TiCo<sub>5</sub> [Cmmm]
functional: r2SCAN meta-GGA
electric field gradient (EFG) V<sub>zz</sub> at titanium nuclei: 0.47 ×10²¹ V/m²
Ti-site field-gradient asymmetry parameter: 0.89
magnitude of e²qQ/h at the Ti site: 2.81 MHz
highest-frequency Ti NQR line: 0.552 MHz

Sc<sub>2</sub>MnGeSi [C2/m]
functional: r2SCAN meta-GGA
maximum local spin magnetic moment μ<sub>spin</sub> within a sphere: 3.13 μB

AcFeIrO6 [P312]
functional: r2SCAN+U shifted to the HSE06 gap
calculated onset energy in excess of the band gap E<sub>g</sub>: 0.00 eV
direct-transition absorption onset at α = 10 × 10⁴ cm⁻¹: 1.86 eV
absorption coefficient at 589 nm from direct transitions: 19 per μm
ideal solar cell efficiency η (thickness L = 0.5 μm, direct absorption): 31.5 %

In<sub>2</sub>Ga<sub>3</sub>As<sub>3</sub>S<sub>3</sub> [Pmm2]
functional: r2SCAN+rVV10
formation energy: -0.56 eV/atom

Ba<sub>2</sub>RhPd<sub>3</sub>Bi<sub>4</sub> [P-4m2]
functional: r2SCAN+rVV10
unscreened Drude plasma energy: 4.04 eV
unscreened plasma energy (minimum over polarisation directions): 1.38 eV
lowest plasmon energy: 10.64 eV
−ε′/ε″ (633 nm): 0.33
solar energy absorption of an opaque layer: 44 %
luminous transmittance T<sub>lum</sub> for a 10 nm thin film: 47 %

CaLa<sub>4</sub>Pt<sub>4</sub> [I4/m]
functional: r2SCAN meta-GGA
spectral width of the hyperbolic regime: 0.00 eV
interband ε<sub>2</sub> averaged over 800–2500 nm: 30

La<sub>2</sub>Pd<sub>4</sub>SnGe<sub>3</sub> [P-4m2]
functional: r2SCAN meta-GGA
real dielectric function ε<sub>1</sub>(633 nm): -4.0
imaginary part of the dielectric function at 633 nm: 13

Ba<sub>2</sub>Mg<sub>5</sub>Zn<sub>12</sub> [R-3m]
functional: r2SCAN meta-GGA
DOS at the Fermi level: 0.33 per eV per atom

La<sub>6</sub>InBi<sub>2</sub>Te<sub>3</sub> [C2/m]
functional: r2SCAN+rVV10
bulk modulus K: 54 GPa

Rh<sub>2</sub>Pd<sub>2</sub>SbAs [P4mm]
functional: r2SCAN meta-GGA
DOS at the Fermi level (SOC included): 0.14 per eV per atom

LiScNiPb [F-43m]
functional: r2SCAN shifted to the HSE06 gap
long-wavelength index of refraction: 4.69
high-frequency dielectric constant: 22.0
refractive index at a wavelength of 589 nm: 5.17
direct-transition absorption onset at α = 1 × 10⁴ cm⁻¹: 1.06 eV
calculated onset energy in excess of the band gap E<sub>g</sub>: 0.56 eV
direct-transition absorption onset at α = 10 × 10⁴ cm⁻¹: 1.08 eV

Rb2HAsO4·2H2O [P21/c]
functional: r2SCAN meta-GGA
electric field gradient (EFG) V<sub>zz</sub> at arsenic nuclei: 9.15 ×10²¹ V/m²
As-site field-gradient asymmetry parameter: 0.10
magnitude of e²qQ/h at the As site: 68.8 MHz
highest-frequency As NQR line: 34.4 MHz

Ti<sub>2</sub>NbNi [P4/mmm]
functional: r2SCAN meta-GGA
ω<sub>p</sub>: 5.12 eV
root mean square (RMS) electron velocity on the Fermi surface: 3.74 ×10⁵ m/s
ρ<sub>0</sub> × λ: 7.52 ×10⁻¹⁶ Ω m²
smallest intraband plasma frequency: 3.49 eV
highest plasma frequency ω<sub>p</sub> in any direction: 5.76 eV
figure of merit ρλ along the optimal transport axis: 6.08 ×10⁻¹⁶ Ω m²

Ba<sub>3</sub>Ni<sub>2</sub>Sb<sub>4</sub> [C2/m]
functional: r2SCAN+rVV10
DOS at the Fermi level: 0.50 per eV per atom

Ce3Ga4Cl [I4/mcm]
functional: r2SCAN meta-GGA
saturation magnetization: 0.20 T
spin polarization at E<sub>F</sub>: 42 %

Ca<sub>10</sub>(PO<sub>4</sub>)<sub>6</sub>Se [P-3]
functional: r2SCAN meta-GGA
valence-band separation E<sub>v1</sub> − E<sub>v2</sub>: 0.00 eV